Simulation summary

rutile hafnium(IV) oxide by r²SCAN => elastic constant C33 507.6 GPa, elastic constant C44 113.3 GPa, Poisson's ratio from the Hill-averaged bulk and shear moduli 0.295; vs expt.: HfO2 (phase not stated): Poisson's ratio 0.25 (bulk value)
GaB2N2P (P3m1, #156) by PET-OMAD-S (machine-learned potential) => average volume per atom 9.6 Å3/atom